Compound	System	Functional	Remark	Result
amorphous In-Ga-Zn oxide (In:Ga:Zn = 1:4:1)	O atom (bonded to 3 Ga; 3.02 Å from the defect) at an O vacancy holding one H (charge -1; as H on metal; the missing O was bonded to 3 Ga; nearest metals Ga at 1.7 Å, Ga at 1.7 Å, Ga at 1.7 Å, Ga at 3.5 Å and Ga at 3.7 Å)	DFT-r2SCAN	such values missed their lab check; a learned potential made the glass; metals trap two of the electrons, and in HSE06 such forms are almost never as stable as charge +1	¹⁷O C_Q 4.33 MHz; quadrupolar asymmetry parameter ηQ 0.49
amorphous oxide with a metal composition of In:Ga:Zn = 1:3:6	O atom (bonded to 1 In, 1 Ga and 2 Zn at 1.83 to 2.53 Å), defect-free, quenched sample 5	DFT-r2SCAN	such values missed their lab check; a learned potential made the glass	¹⁷O C_Q 4.81 MHz; quadrupolar asymmetry parameter ηQ 0.57
amorphous In2O3	O atom (bonded to 4 In at 2.13 to 2.23 Å), defect-free, quenched sample 7	HSE06 on r²SCAN geometries	such values missed their lab check; a learned potential made the glass	¹⁷O C_Q 1.29 MHz
amorphous In-Ga mixed oxide with a molar In-to-Ga ratio of 1:1	O atom (bonded to 1 In and 2 Ga; 3.45 Å from the defect) at an O vacancy holding one H (charge -1; as H on metal; the missing O was bonded to 3 In and 1 Ga; nearest metals Ga at 1.7 Å, In at 2.0 Å, In at 2.4 Å, In at 2.7 Å and In at 2.9 Å)	HSE06 on r²SCAN geometries	such values missed their lab check; a learned potential made the glass; the structure isn't a minimum in HSE06; it may ionize in a larger cell; metals trap two of the electrons, and in HSE06 such forms are almost never as stable as charge +1; the sign means little, as η is near 1	¹⁷O C_Q 4.90 MHz
low-density amorphous structure of InGaZnO4 at 4.75 grams per cubic centimetre	O atom (bonded to 2 In, 1 Ga and 1 Zn; 3.41 Å from the defect) at two interstitial H from a split H2 (charge 0; as one H on metal and a hydroxyl; the metals nearest to either H are Zn at 1.9 Å, In at 1.9 Å, Ga at 2.4 Å, In at 2.5 Å and Zn at 3.2 Å)	LAK on r²SCAN geometries	such values missed their lab check; a learned potential made the glass	¹⁷O C_Q 1.68 MHz
amorphous oxide with a metal composition of In:Ga:Zn = 2:3:1	O atom (bonded to 2 In and 1 Ga at 2.00 to 2.09 Å), defect-free, quenched sample 8	HSE06 on r²SCAN geometries	such values missed their lab check; a learned potential made the glass	¹⁷O C_Q 3.60 MHz
amorphous In-Ga oxide (In:Ga = 1:5)	O atom (bonded to 4 Ga; 2.95 Å from the defect) at interstitial H (charge -1; as H on metal; nearest metals Ga at 1.6 Å, Ga at 1.7 Å, Ga at 2.7 Å, Ga at 3.1 Å and Ga at 3.1 Å)	HSE06 on r²SCAN geometries	such values missed their lab check; a learned potential made the glass; usually not the lowest form at this charge	¹⁷O C_Q -2.56 MHz
amorphous In-Ga oxide (In:Ga = 1:2)	O atom (bonded to 2 In and 2 Ga; 2.84 Å from the defect) at interstitial H (charge -1; as H on metal; nearest metals In at 1.8 Å, Ga at 1.9 Å, Ga at 2.6 Å, In at 2.7 Å and Ga at 3.2 Å)	DFT-r2SCAN	such values missed their lab check; a learned potential made the glass; usually not the lowest form at this charge	¹⁷O C_Q 1.84 MHz; quadrupolar asymmetry parameter ηQ 0.58
amorphous oxide with a metal composition of In:Ga:Zn = 3:1:1	O atom (bonded to 2 In and 1 Ga; 2.93 Å from the defect) at interstitial H (charge -1; as H on metal; nearest metals Zn at 1.6 Å, Ga at 1.8 Å, In at 3.1 Å, In at 3.3 Å and In at 3.3 Å)	LAK on r²SCAN geometries	such values missed their lab check; a learned potential made the glass; usually not the lowest form at this charge	¹⁷O C_Q 5.12 MHz
amorphous In-Zn mixed oxide with a molar In-to-Zn ratio of 5:1	O atom (bonded to 3 In at 2.09 to 2.19 Å) (the higher in coupling of 2 such), defect-free, quenched sample 7	DFT-r2SCAN	such values missed their lab check; a learned potential made the glass	¹⁷O C_Q 3.73 MHz; quadrupolar asymmetry parameter ηQ 0.36
amorphous In-Ga-Zn oxide (In:Ga:Zn = 4:2:3)	O atom (bonded to 2 In, 1 Ga and 1 Zn; 3.28 Å from the defect) at interstitial H (charge +1; as a hydroxyl; nearest metals In at 2.6 Å, In at 2.7 Å, In at 2.8 Å, In at 2.9 Å and Ga at 3.1 Å)	LAK on r²SCAN geometries	such values missed their lab check; a learned potential made the glass	¹⁷O C_Q 1.27 MHz
amorphous In-Ga oxide (In:Ga = 3:1)	O atom (bonded to 2 In and 1 Ga at 1.81 to 2.13 Å), defect-free, quenched sample 6	DFT-r2SCAN	such values missed their lab check; a learned potential made the glass	¹⁷O C_Q 5.34 MHz; quadrupolar asymmetry parameter ηQ 0.66
amorphous In-Ga-Zn oxide (In:Ga:Zn = 3:2:1)	O atom (bonded to 3 In and 1 Zn at 1.99 to 2.20 Å), defect-free, quenched sample 5	DFT-r2SCAN	such values missed their lab check; a learned potential made the glass	¹⁷O C_Q -1.80 MHz; quadrupolar asymmetry parameter ηQ 0.65
amorphous Ga-Zn mixed oxide with a molar Ga-to-Zn ratio of 1:1	O atom (bonded to 3 Ga and 1 Zn; to 2 Ga and 1 Zn without the defect; 2.95 Å from the defect) at interstitial H (charge -1; as a hydroxyl; nearest metals Zn at 2.2 Å, Zn at 2.4 Å, Ga at 2.5 Å, Ga at 3.0 Å and Ga at 3.0 Å)	DFT-r2SCAN	such values missed their lab check; a learned potential made the glass; metals trap two of the electrons; includes a lasting rearrangement of the glass	¹⁷O C_Q -3.03 MHz; quadrupolar asymmetry parameter ηQ 0.21
amorphous oxide with a metal composition of In:Ga:Zn = 2:1:2	O atom (bonded to 2 In and 2 Zn at 1.96 to 2.26 Å), defect-free, quenched sample 5	DFT-r2SCAN	such values missed their lab check; a learned potential made the glass	¹⁷O C_Q -3.04 MHz; quadrupolar asymmetry parameter ηQ 0.14
amorphous oxide with a metal composition of In:Ga:Zn = 3:1:2	O atom (neighbours Ga at 1.85 Å (which has 4 O), Zn at 1.95 Å (5 O), Zn at 2.08 Å (5 O), Zn at 2.43 Å (4 O); 2.82 Å from the defect) at an O vacancy holding two H (charge 0; as two H on metals; the missing O was bonded to 2 In, 1 Ga and 1 Zn; nearest metals In at 2.0 Å, In at 2.2 Å, Ga at 2.3 Å, Zn at 2.8 Å and Ga at 3.3 Å)	LAK on r²SCAN geometries	such values missed their lab check; a learned potential made the glass; includes a lasting rearrangement of the glass; the sign means little, as η is near 1	¹⁷O C_Q -3.22 MHz; quadrupolar asymmetry parameter ηQ 0.91
amorphous In-Zn mixed oxide with a molar In-to-Zn ratio of 1:5	O atom (bonded to 2 In and 2 Zn; 3.91 Å from the defect) at interstitial H (charge -1; as a hydroxyl; nearest metals Zn at 2.4 Å, Zn at 2.5 Å, Zn at 2.7 Å, Zn at 2.8 Å and In at 2.8 Å)	DFT-r2SCAN	such values missed their lab check; a learned potential made the glass; it may ionize in a larger cell; metals trap two of the electrons, and in HSE06 such forms are almost never as stable as charge +1; includes a lasting rearrangement of the glass	¹⁷O C_Q 2.23 MHz; quadrupolar asymmetry parameter ηQ 0.40
amorphous In-Ga-Zn oxide (In:Ga:Zn = 1:2:1)	O atom (bonded to 1 In and 2 Ga; 2.59 Å from the defect) at interstitial H (charge -1; as a hydroxyl; nearest metals Ga at 2.5 Å, Ga at 2.5 Å, Ga at 2.8 Å, In at 2.8 Å and In at 3.0 Å)	LAK on r²SCAN geometries	such values missed their lab check; a learned potential made the glass; it may ionize in a larger cell; metals trap two of the electrons, and in HSE06 such forms are almost never as stable as charge +1; includes a lasting rearrangement of the glass	¹⁷O C_Q 4.89 MHz
amorphous In-Zn mixed oxide with a molar In-to-Zn ratio of 2:1	O atom (bonded to 4 In; 3.15 Å from the defect) at an O vacancy holding one H (charge -1; as H on metal; the missing O was bonded to 3 In; nearest metals In at 1.8 Å, In at 2.1 Å, In at 2.7 Å, In at 3.5 Å and In at 3.6 Å)	DFT-r2SCAN	such values missed their lab check; a learned potential made the glass; it may ionize in a larger cell; metals trap two of the electrons, and in HSE06 such forms are almost never as stable as charge +1	¹⁷O C_Q 3.40 MHz; quadrupolar asymmetry parameter ηQ 0.72
amorphous Ga-Zn oxide (Ga:Zn = 2:1)	O atom (bonded to 1 Ga and 3 Zn at 1.93 to 2.02 Å), defect-free, quenched sample 3	DFT-r2SCAN	such values missed their lab check; a learned potential made the glass	¹⁷O C_Q -2.67 MHz; quadrupolar asymmetry parameter ηQ 0.80
amorphous oxide with a metal composition of In:Ga:Zn = 5:1:6	O atom (bonded to 1 In, 1 Ga and 1 Zn; 3.73 Å from the defect) at an O vacancy (charge +2; the missing O was bonded to 2 In and 2 Zn; nearest metals Zn at 2.2 Å, In at 2.2 Å, Zn at 2.6 Å, In at 2.6 Å and Ga at 3.3 Å)	LAK on r²SCAN geometries	such values missed their lab check; a learned potential made the glass	¹⁷O C_Q 2.98 MHz
amorphous Ga-Zn oxide (Ga:Zn = 5:1)	O atom (bonded to 3 Ga at 1.85 to 1.96 Å), defect-free, quenched sample 6	DFT-r2SCAN	such values missed their lab check; a learned potential made the glass	¹⁷O C_Q 3.53 MHz; quadrupolar asymmetry parameter ηQ 0.15
amorphous oxide with a metal composition of In:Ga:Zn = 4:1:1	O atom (neighbours Zn at 1.95 Å (which has 5 O), In at 2.17 Å (5 O), In at 2.20 Å (5 O), In at 2.29 Å (7 O); 2.58 Å from the defect) at interstitial H (charge -1; as H on metal; nearest metals Zn at 1.7 Å, In at 1.9 Å, In at 3.1 Å, Zn at 3.2 Å and In at 3.2 Å)	LAK on r²SCAN geometries	such values missed their lab check; a learned potential made the glass; usually not the lowest form at this charge	¹⁷O C_Q 1.68 MHz; quadrupolar asymmetry parameter ηQ 0.78
amorphous oxide with a metal composition of In:Ga:Zn = 2:1:3	O atom (bonded to 2 In and 2 Zn at 2.06 to 2.16 Å), defect-free, quenched sample 4	DFT-r2SCAN	such values missed their lab check; a learned potential made the glass	¹⁷O C_Q 6.19 MHz; quadrupolar asymmetry parameter ηQ 0.15